First-principles data

Q: What does r2SCAN+rVV10 give for Ni6BSn2 (Fm-3m)?
A: The formation energy is -0.2 eV/atom.

Q: What does LDA give for KOsOCl4 (P-1)?
A: The net spin moment is 0.0 Bohr magnetons per atom.